DFT results

tetragonal Cu2SiTe4 (I-42m, no. 121) | SOGGA | D(E) averaged from about 0.2 eV below to about 0.2 eV above EF 0.562 states/eV per atom